Crystal	System	Functional	Remark	Minimum log10 ratio of the uptake rate on Ru(0001) to that on SiO2 at 150 °C	Minimum log10 ratio of the uptake rate on Ru(0001) to that on SiO2 at 250 °C	Minimum log10 ratio of the uptake rate on Ru(0001) to that on SiO2 at 350 °C	Upper limit of log10 of the uptake rate on Ru(0001) over that on SiO2 at 150 °C	Upper limit of log10 of the uptake rate on Ru(0001) over that on SiO2 at 250 °C	Upper limit of log10 of the uptake rate on Ru(0001) over that on SiO2 at 350 °C
bare Ru(0001) surface relative to amorphous SiO2 with 4.1 OH nm⁻²	initial uptake of tricarbonyl(1,3-cyclohexadiene)ruthenium after the inhibitor 3-hexyne (100 Pa; a layer with a one-molecule gap in each cell wherever it stays), 10 Pa precursor partial pressure	transition-state theory on rev-vdW-DF2//r2SCAN+rVV10 (no better than guessing on published processes)	this method missed its lab check on sticking probabilities; first steps on ideal surfaces, not a film's selectivity; one patch of a glass that a learned potential made; the limits are for a further step that takes 1 s or no time; the slab has a lower form; this approach missed its lab check on selectivity; uptake on Ru(0001) is rough; uptake on SiO2 may be too low	-5.3	-4.6	-4.2	4.1	4.8	3.5